r²SCAN+rVV10 run on ZrCoNi2P (Pmma) (remark: the magnetic order is undecided) finished: net magnetic moment μ = 0.00 μB per atom
r²SCAN run on Ca2Ag2SiO5 (P21/m) finished: cell volume per atom = 16.8 Å3/atom